| compound | symmetry | functional | B_0 [GPa] | expt. |
|---|---|---|---|---|
| LiMg(SO4)F | P-1, #2 | DFT (r2SCAN) | 64 | - |
| Sr4Pd2Ag5 intermetallic | P2/m, #10 | DFT (r2SCAN) | 44 | - |
| CsNaHfF6 | P-31c | DFT (r2SCAN) | 21 | - |
| Cu2VSe4 (copper vanadium selenide) | P-42m, #111 | r2SCAN+rVV10 | 27 | - |
| IrAg2Zn5 | I4/mmm | DFT (r2SCAN) | 130 | - |
| MgCdSeS | R3m, #160 | r2SCAN+rVV10 | 56 | - |
| SrCuZnGe2 (strontium copper zinc germanide) | I-4m2, #119 | DFT (r2SCAN) | 73 | - |
| InSn | P21/m | DFT (r2SCAN) | 47 | - |
| Sc4RhZn2In intermetallic | R-3m, #166 | DFT (r2SCAN) | 92 | - |
| Ta5Fe4Ru | P4/mmm | DFT (r2SCAN) | 221 | - |
| Sr2SiTe2Se2 | P21/m, #11 | r2SCAN+rVV10 | 34 | - |
| ZrTi2Co2 intermetallic | I4/mmm, #139 | DFT (r2SCAN) | 155 | - |
| MoRh2Pt2 intermetallic | C2/m, #12 | DFT (r2SCAN) | 285 | - |
| LaMnSi (lanthanum manganese silicide) | P4/nmm, #129 | DFT (r2SCAN) | 61 | - |
| Sr4GaP4 (strontium gallium phosphide) | P42/nmc, #137 | r2SCAN+rVV10 | 52 | - |
| Cu2O (copper oxide) | Imma, #74 | DFT (r2SCAN) | 58 | Cu2O (Cu2O type, Pn-3m): bulk modulus = 111.96 GPa (adiabatic, Hill average from single-crystal elastic constants, ultrasonic pulse) |
| HfZrRh4Zn2 intermetallic | P4/mmm, #123 | DFT (r2SCAN) | 196 | - |
| Ti8Al4CN3 | P-3m1, #164 | DFT (r2SCAN) | 162 | - |
| Lu3NiGa5 | P-62m | DFT (r2SCAN) | 99 | - |
| AgAu2AlTe4 | I-42m | r2SCAN+rVV10 | 58 | - |
| Ca3LaAu4 | Im-3m | DFT (r2SCAN) | 62 | - |
| TaMo5 intermetallic | Cmmm, #65 | DFT (r2SCAN) | 262 | - |
| Zr2NiZn6 intermetallic | P-3m1, #164 | DFT (r2SCAN) | 119 | - |
| Sr3YZn4 intermetallic | P4/mmm, #123 | DFT (r2SCAN) | 34 | - |